- the aqueous cleavage of the Si-Ge bond of SiH2(GeH3)-GeH3 (a cluster model of SiGe) by OH⁻, 4 further explicit waters, etchant at 1 mol/L, associative path: PBE0-D3(BJ)/SMD//B3LYP-D4 (remark: this method missed its lab check; ωB97M-V's barriers for Ge and SiGe are far above those from measured etch rates) free energy of activation ΔG_act (25 °C, max. rise from reactants or any prior minimum) 54.3 kJ mol⁻¹, per-bond log10 TST rate (rate in s⁻¹) for 1 M etchant at T = 25 °C 3.3
- Ga vacancy near the interface of coherently strained Al0.25Ga0.75N on GaN(0001), 4.2 Å into the GaN from interface 2, the N face, (000-1), of GaN against Al0.25Ga0.75N, at a site bonded to 4 N: HSE (remark: one site in one model; the defect moves or rebonds away from this site; this method missed its lab check) a_iso (14N, atom with the most spin, q = +2) 66.9 MHz
- elementary step CH3CH2OH* → CH3CH2O* + H* on CO-covered Ru(0001) with 9.8 preadsorbed CO per nm², 1.02 nm² cell: RPBE//rev-vdW-DF2 (remark: the barrier may be too high, as the path starts above the reactants' lowest state; the reactant is unbound in this method, so this means little) transition-state energy relative to the adsorbed reactant 1.24 eV
- In-Ga-O in the amorphous phase (In:Ga at. ratio 1:5), O atom (bonded to 1 In and 2 Ga; 2.72 Å from the defect) at interstitial H (charge -1; as H on metal; nearest metals In at 1.8 Å, Ga at 2.5 Å, Ga at 2.7 Å, Ga at 2.9 Å and Ga at 3.0 Å): r²SCAN (remark: not checked against measurements; a learned potential made the glass; usually not the lowest form at this charge; without the cell's charged background, about 0.2 eV higher per unit of positive charge; with the core hole its sign may differ) initial-state O 1s core-level shift (CLS) from the mean O binding energy in the defect-free film 0.24 eV, O 1s binding energy shift in the initial-state approximation, relative to the same atom without the defect -0.46 eV